Ru(0001) with Zr in a quarter of its top layer / RPBE (remark: the added element's arrangement is assumed) / work function: 4.13 eV
titanium disilicide (TiSi₂) (space group Fddd, orthorhombic), (1 1 0) face, outer planes as cut: Si2/Si2/Ti2/Si2 at depths of 0.0/0.7/1.4/2.1 Å, axes: 4.8 × 8.3 × 8.5 Å / RPBE//rev-vdW-DF2 (remark: not checked against measurements) / work function: 4.27 eV [lab value: TiSi2 (Fddd): work function 3.95 eV]